When Ge3STe2 [#8] is calculated with PBEsol, the electron effective mass is 0.18 m0. When Zn4Sr3BaO8 [#6] is calculated with r²SCAN, the electron effective mass is 0.34 m0. When Zn6Te5Se [Cm] is calculated with PBEsol, the electron effective mass is 0.09 m0. When Al3Sb2As [#8] is calculated with optPBE-vdW, the electron effective mass is 0.11 m0. We ran BEEF-vdW on Ag2MgGeS4 [#82] and found that its electron effective mass is 0.21 m0. We ran r²SCAN on Nb2SrCa3O9 [#164] and found that its electron effective mass is 0.74 m0. When SnSrO2 [#59] is calculated with PBEsol (remark: doubtful), the electron effective mass is 0.71 m0. When InAgFr2Cl6 [#225] is calculated with r²SCAN, the electron effective mass is 0.30 m0. We ran r²SCAN+D4 on B2NP [P-4m2] and found that its electron effective mass is 0.30 m0. We ran r²SCAN+D4 on Zn2AsN3 [Cmc21] and found that its electron effective mass is 0.20 m0. When HgN2 [#12] is calculated with LDA, the electron effective mass is 0.18 m0. When Be4SO7 [#216] is calculated with r²SCAN, the electron effective mass is 0.36 m0. We ran rMGGAC on SnGeSi4 [#156] and found that its electron effective mass is 0.28 m0. When HfMgF6 [#225] is calculated with LDA, the electron effective mass is 0.61 m0. When MgAlInSe4 [Imma] is calculated with r²SCAN, the electron effective mass is 0.33 m0. We ran HSEsol on Tl2Li2STeSe2 [#1] and found that its electron effective mass is 0.21 m0. When Fr2Rb2CuAg3Te4 [Cm] is calculated with HSEsol, the electron effective mass is 0.13 m0. We ran PBEsol on Ti3Si5C8 [#156] and found that its electron effective mass is 0.69 m0. When rubidium dibromoiodide (RbIBr2) [#166] is calculated with PBEsol, the electron effective mass is 0.81 m0. We ran AM05 on Na2ScInI4Br2 [P-1] (remark: doubtful) and found that its electron effective mass is 1.02 m0. We ran r²SCAN on Na2LiO3 [Cm] and found that its electron effective mass is 0.70 m0. We ran PBEsol on BeLiP [#166] and found that its electron effective mass is 0.32 m0. We ran LDA (VWN) on Sb2S2Se [R-3m] and found that its electron effective mass is 0.18 m0. When InAlBaO4 [#173] is calculated with PBEsol+D3(BJ), the electron effective mass is 0.40 m0. When HgMgTe2 [#31] is calculated with PBEsol, the electron effective mass is 0.07 m0. When Cd3ZnS2Te2 [P3m1] is calculated with r²SCAN, the electron effective mass is 0.13 m0. We ran WC on ScGa4YN6 [#156] and found that its electron effective mass is 0.21 m0. When Ta2LiNaS4 [#164] is calculated with PBEsol, the electron effective mass is 0.50 m0. We ran PBEsol on SnPbBi2O6 [#148] and found that its electron effective mass is 0.69 m0. We ran LMBJ on Sc2Ca2O5 [#12] and found that its electron effective mass is 1.12 m0. When CdInPSe [R3m] is calculated with WC, the electron effective mass is 0.03 m0. We ran LDA on Te4As3PI4 [#156] (remark: doubtful) and found that its electron effective mass is 0.58 m0.